Calculated properties

We ran ωB97M-V//r²SCAN+rVV10 on the ligand transfer F* + SiHCl(CH3)2 → H* + SiFCl(CH3)2, which hands H to a top Al atom (originally bonded to 3 O and 3 F) on α-Al2O3(0001) slab with a fluorinated surface holding 15.3 F per nm² (1.37 nm² surface cell) (remark: not checked against measurements) and found that its pre-reaction adsorption energy, negative for a bound state is -0.32 eV, its reaction energy from the separated reactants to the separated products is 0.72 eV, its reaction energy from the separated reactants to the adsorbed products, before desorption is 0.34 eV and its reaction energy of the product desorption step is 0.38 eV.